DFT results

TiZr2O6 in Immm, at 3 GPa by MACE-MPA-0 (machine-learned potential) (remark: without LO-TO splitting) → maximum zone-center phonon frequency (no LO-TO splitting) 642 cm-1
CoClI, sheet by DFT-PBEsol (remark: doubtful) → work function 5.79 eV
nickel antimonide (NiSb$_{2}$) in Pnnm, +2.4% biaxial strain in the (001) plane, other dimensions held by DFT-PBE → average nearest-neighbor distance 2.616 Å, shortest center-to-vertex distance in the Ni coordination polyhedron 2.616 Å, maximum first-shell Ni–neighbour separation r$_{max}$ 2.629 Å
Ba2MnCdO4 in P4/mmm by DFT-PBE → magnetic moment per atom 0.00 μ_B/atom